DFT results

With DFT-PBE, we obtain for NiZnSe2 (space group R-3m, #166) (-2.4% (0001) biaxial strain, out-of-plane dimension fixed) a density of states N(E) averaged over approximately E_F ± 0.2 eV of 0.582 states/eV per atom, an average Fermi velocity of 5.246 10⁵ m/s, a strain energy of 12.61 meV per atom and a mean in-plane stress σ_∥ (positive = tensile) of -5.179 GPa. With WC, we obtain for ZrTa3AlC5 (space group R3m) a density of states N(E) averaged over approximately E_F ± 0.2 eV of 0.222 states/eV per atom.